r²SCAN+rVV10 run on Hf(NMe2)4 adsorbed on bare C54-TiSi2(001), 0.64 intact molecules per nm² (remark: not checked against measurements; the thin slab distorts; the surface is metastable, as it has a lower form) finished: adsorption energy, defined as E(adsorbate/surface) − E(surface) − E(free adsorbate) = -3.47 eV
ωB97M-V//r²SCAN+rVV10 run on SiMe4 adsorbed on amorphous Al2O3 with 7.2 OH per nm², 0.90 intact molecules per nm² (remark: not checked against measurements; one small patch, and a learned potential made the glass; the surface is metastable, as it has a lower form) finished: adsorption energy, defined as E(adsorbate/surface) − E(surface) − E(free adsorbate) = -0.60 eV